DFT results

Within r2SCAN+rVV10, a single Rh atom adsorbed at the B step edge (triangular microfacet) of Au(111) (remark: the adatom is metastable, as it's lower once it enters or rearranges the surface; functionals disagree on its spin) is found to have a nearest-neighbor Au distance at the step foot of 2.57 Å, a q_Bader at the step foot of 0.19 e and a Hirshfeld local magnetic moment magnitude at the bottom of the step of 1.08 μ_B.